At the PBEsol level, the (11-20) surface of CsCdBiBr6 (P312) (10.9 Å film) shows a surface energy σ of 0.15 J/m^2. According to HSE06, the (100) surface of V6Mo (C2/m) (17.8 Å film) (remark: doubtful: it includes the strain energy of another functional's geometry) has a surface energy σ of 2.97 J/m^2. At the HSE12 level, a MgScIr₂Ga₂(112̄0) slab (P3̄m1) (film thickness 4.3 Å) (remark: doubtful: it includes the strain energy of another functional's geometry) shows a surface energy σ of 1.67 J/m^2. At the HSE06 level, a PtAuAg₂(112̄0) slab (P6̄m2) (film thickness 8.4 Å) (remark: doubtful: it includes the strain energy of another functional's geometry) shows a surface energy σ of 1.15 J/m^2. At the r²SCAN level, a Cd₂OSe(110) slab (Cmc2₁) (film thickness 10.8 Å) (remark: doubtful: the cells may differ in a second way, such as a distortion that only some of them made, so their differences needn't come from the stated change) shows a surface energy σ of 0.52 J/m^2. According to HSE12s, a LaPdZnGa₂(100) slab (I4̄m2) (film thickness 6.5 Å) (remark: doubtful: it includes the strain energy of another functional's geometry) has a surface energy σ of 1.20 J/m^2. At the PBEsol level, a CaCO₃(001) slab (P1̄) (film thickness 18.7 Å) shows a surface energy σ of 0.37 J/m^2. When CaCO3 (R-3c) is measured, the surface energy is 0.23 J/m² (single crystal, 298 K). At the LDA level, a Cd₂OTe(110) slab (I4̄2d) (film thickness 4.1 Å) (remark: doubtful: it includes the strain energy of another functional's geometry) shows a surface energy σ of 0.35 J/m^2. According to r²SCAN+rVV10, a Rb₂Pt₃S₄(110) slab (Fmmm) (film thickness 11.0 Å) has a surface energy σ of 1.08 J/m^2. At the HISS level, a Ba₂RhNi₂(101̄0) slab (R3̄m) (film thickness 3.7 Å) (remark: doubtful: it includes the strain energy of another functional's geometry) shows a surface energy σ of 0.43 J/m^2. According to HSEsol, a ZrNiGe(100) slab (P4/nmm) (film thickness 13.3 Å) (remark: doubtful: it includes the strain energy of another functional's geometry) has a surface energy σ of 2.45 J/m^2. According to SevenNet-l3i5 (machine-learned potential), an Y₃CBi(101̄0) slab (P6₃/mmc) (film thickness 11.7 Å) has a surface energy σ of 0.33 J/m^2.